Task: estimate the hybrid DFT (HSE06) result for a two-dimensional crystal of SnGeBi4Te8 (P2/m, #10) (2 ML).
Answer: electron band mass 0.11 m0

Q: What does DFT-PBEsol give for wurtzite GaSb?
A: The atomic volume is 28.5 A^3/atom.

Task: estimate the DFT-PBEsol result for a slab model of the (0001) surface of AcAt3 (ca. 12 Å thick, outermost astatine exchanged for chlorine).
Answer: electron affinity 2.90 eV

Q: What does hybrid DFT (HSE06) give for Ni incorporated on the Ir sublattice (Ni(Ir)) in NaBaIrH6 (F-43m, #216) (1 of 4 replaced) (remark: doubtful: the k-mesh, or the interpolation on it, may be too coarse)?
A: The total spin magnetic moment of the cell is 0.250 μB and the maximum spin magnetic moment on a single atom is 0.109 μB.

Task: estimate the DFT-PBEsol result for Ba2Bi2NiTe2O12 (R-3).
Answer: net spin moment 0.11 Bohr magnetons per atom

Task: estimate the DFT-PBEsol result for Sb incorporated on the Te sublattice (Sb(Te)) (site 4 of 5) in Hg5ZnSeTe5 (P1, #1) (1 of 15 replaced).
Answer: theoretical highest occupied to lowest unoccupied eigenvalue gap 0.000 eV

Task: estimate the DFT-PBEsol result for ordered Cd0.75Zn0.25Te (I-42m, #121).
Answer: a-axis length 6.367 Å, c lattice constant 12.71 Å, density 5.883 g/cm^3, average nearest-neighbor distance ⟨dNN⟩ 2.695 Å and average bond length from Te to its 4 closest atoms 2.757 Å

Task: estimate the hybrid DFT (HSE06) result for Y6In2O (Fm-3m).
Answer: N(E) within ~0.4 eV of EF 0.755 states/eV per atom